compound & symmetry & case & functional & E(ε) − E(0) [meV per atom] & direction-averaged in-plane stress σ$_{ip}$ (positive for tension) [GPa] \\
\hline
HfZrO4 & P-4m2 & -1.2% biaxial strain in the (001) plane & GGA-PBE & 5.955 & -6.803 \\